intermediate (IM) on the aqueous-phase pathway for Mo–O bond breaking by NH3 in the MoO2(OH)-OMoO2OH cluster model of MoO3, 3 further explicit waters, etchant at 1 mol/L, a path on which the metal first binds the new group; at this point: with the bond whole and a new group other than water on the metal by ωB97M-V/SMD//B3LYP-D4 -> Wiberg index of the scissile Mo–O bond to the leaving group 0.80